Computed values

Task: estimate the HISS result for a single oxygen vacancy with 2 extra H near the amorphous HfO2/amorphous SiO2 heterointerface (model 2) (0.3 Å into the amorphous HfO2 from interface 1) (remark: one site in one model; a lower structure may be missing; includes a wider rearrangement of the stack; its depth differs with its charge; not checked against measurements).
Answer: binding energy (positive if bound) relative to 2 free H atoms (charge +2 before and after) 4.78 eV

Q: What does HSE06 on r2SCAN geometries give for an In atom (bonded to 5 O; 2.98 Å from the defect) at interstitial H (charge -1; as a hydroxyl; nearest metals In at 2.6 Å, In at 2.7 Å, Ga at 2.7 Å, In at 2.8 Å and In at 3.0 Å) in amorphous multicomponent oxide with In, Ga and Zn cations in a mole ratio of 2:1:2 (remark: such values missed their lab check, which had only other elements; a learned potential made the glass; it may ionize in a larger cell; metals trap two of the electrons, and in HSE06 such forms are almost never as stable as charge +1; includes a lasting rearrangement of the glass)?
A: The quadrupole coupling C_Q of ¹¹⁵In is -173 MHz.

Task: estimate the r2SCAN+rVV10 result for a C atom (in C8H25HfN4; bonded to 3 H and N; one of 8 alike) of reacted Hf(NMe2)4 (turned into C8H25HfN4 (with H from the slab, on N and O)) on aminated monoclinic HfO2(001) with 3.8 × 10¹⁴ cm⁻² bridging NH2 and 3.8 × 10¹⁴ cm⁻² bridging OH (coverage 0.95 per nm²) (remark: the surface is metastable, as it has a lower form; other products may be lower).
Answer: shortest bond length C-H 1.09 Å, longest bond length C-H 1.10 Å, bond length C-N 1.46 Å and height above the adsorbate-free surface's top heavy atom 2.0 Å

Q: What does RPBE on rescaled r2SCAN geometries give for the N interstitial (N_i) in Al3Ni2 (P-3m1, #164) (another low site, N next to 4 Al and 1 Ni, 1.58 Å from the nearest ideal Ni site) (remark: not checked against measurements; the lowest interstitial has a host atom off its site, which may take a high barrier to reach)?
A: The relative energy (above r2SCAN's most stable site, which has N next to 4 Al, host Ni displaced off the lattice sites; without zero-point energy) is 0.07 eV.

Q: What does r2SCAN give for an O atom (bonded to 2 In, 1 Ga and 1 Zn; 2.99 Å from the defect) at an O vacancy holding two H (charge 0; as two H on metals; the missing O was bonded to 2 Ga and 1 Zn; nearest metals Zn at 1.7 Å, Ga at 1.9 Å, Ga at 2.1 Å, Ga at 3.1 Å and Zn at 3.3 Å) in amorphous multicomponent oxide with In, Ga and Zn cations in a mole ratio of 1:2:1 (remark: such values missed their lab check; a learned potential made the glass)?
A: The quadrupole coupling C_Q of ¹⁷O is 1.40 MHz and the field-gradient asymmetry η is 0.71.

Task: estimate the r2SCAN+rVV10 result for aniline adsorbed on GaN(10-10), with one F on each top Ga and one H on each top N (coverage 1.01 per nm², intact).
Answer: net Bader charge on the adsorbate 0.09 e and vacuum level shift on adsorption -0.59 eV

Task: estimate the r2SCAN ΔSCF on r2SCAN+rVV10 geometries result for an N atom (in C12H33N4Ti; bonded to 2 C and Ti; N-C 1.45 to 1.46 Å, N-Ti 1.90 Å; one of 2 alike) of reacted Ti(NEtMe)4 (turned into C12H33N4Ti (with H from the slab, on O)) on (101)-oriented α-cristobalite SiO2 with a single-silanol surface concentration of 4.9 × 10¹⁴ cm⁻² (coverage 0.61 per nm²) (remark: not checked against measurements; other products may be lower).
Answer: core-level N 1s binding-energy shift (relative to N bonded to 2 C and Ti in gaseous Ti(NEtMe)4) 0.30 eV

Task: estimate the r2SCAN result for a Mg substitutional on Hf complexed with a Ti substitutional on Hf (MgHf–TiHf) in ZrHfO4 (Pc, #7) (polar orthorhombic phase, Hf and Zr in alternate (001) planes, charge -2) (remark: such values missed their lab check).
Answer: initial-state O 1s binding-energy shift from the perfect crystal (one atom 4.1 Å from the defect's centre) -0.65 eV

Task: estimate the ωB97M-V/SMD//B3LYP-D4 with 12 explicit outer waters result for the conversion of [Fe(C2H8N2)(H2O)4]²⁺ to [Fe(C2H8N2)2(H2O)2]²⁺ in water with uptake of one C2H8N2 and loss of 2 H2O (ligand, in any protonation state: ethylenediamine) (remark: this method missed its lab check; the method's mean absolute error on like measurements is 2.5 log units; a structure keeps a stray imaginary mode).
Answer: log10 of the binding constant at 25 °C 7.6 and standard Gibbs energy of reaction at 25 °C -43.1 kJ/mol

Q: What does r2SCAN give for crystalline InGaZnO4 (R3m) containing 4.9×10²⁰ cm⁻³ of substitutional Si on 4% of the Zn positions (crystal with Ga and Zn in separate layers, periodic array of neutral dopants, at the undoped r2SCAN lattice, site symmetry m, no spin-orbit coupling) (remark: not checked against measurements)?
A: The Fermi level above the conduction band edge is 1.122 eV.

Q: What does PW6B95-D3(BJ)//ωB97X-D3(BJ) give for the gas-phase ligand exchange Ni(Me-amd)2 + BH3 → NiH(Me-amd) + BH2N(C(CH3)(NCH3))(CH3) (Me-amd: N,N'-dimethylacetamidinate) (remark: not checked against measurements)?
A: The reaction enthalpy at 298 K is -9.0 kJ/mol.

Q: What does TASK on r2SCAN geometries give for In2O3:Nb (Ia-3, [Nb] = 4.8×10²⁰ cm⁻³, 1.56% of In sites) (periodic array of neutral dopants, site beside 6 O, at the undoped r2SCAN lattice, site symmetry 2, no spin-orbit coupling) (remark: the same calculation in HSE06 missed its lab check; the Fermi level is uncertain)?
A: The Fermi level above the valence band edge is 3.754 eV and the rise of the absorption edge is 1.105 eV.